Simulation summary

Compound	Symmetry	System	Functional	Remark	Result
tetragonal ZrO2	-	interstitial sodium atom	DD-RSH-CAM	-	shortest Na–O bond length, q = +1 2.17 Å; shortest Na–O bond length, q = 0 2.18 Å
ordered Hf0.5Zr0.5O2	P2_1, no. 4	sodium substituting for hafnium, atomically ordered alloy	DD-RSH-CAM	this charge state isn't settled	shortest Na–O bond length, q = +3 2.07 Å; Na dopant offset from the lattice site at q = +3 0.64 Å; shortest Na–O bond length, q = +2 2.13 Å; Na dopant offset from the lattice site at q = +2 0.37 Å; shortest Na–O bond length, q = 0 2.07 Å; Na dopant offset from the lattice site at q = 0 0.32 Å